First-principles data

[r²SCAN+DMFT at 600 K] monoclinic V6O13 (hexavanadium tridecaoxide) in C2/m, no. 12: resistivity change with the assumed scattering rate scaled by 0.1 = 25 %, electronic thermal conductivity κe in the paramagnetic state at 600 K from DMFT = 1.5 W/(m·K), DMFT-calculated S²/ρ in the PM phase at 600 K = 2.5 μW/(cm K²)
[r²SCAN+DMFT at 600 K with a fixed double counting] orthorhombic Ga3Fe5 in Cmmm, no. 65: resistivity change with the assumed scattering rate scaled by 0.1 = 4 %, DMFT-calculated S²/ρ in the PM phase at 600 K = 0.0 μW/(cm K²), electronic thermal conductivity at 600 K from DMFT = 9.9 W/(m·K)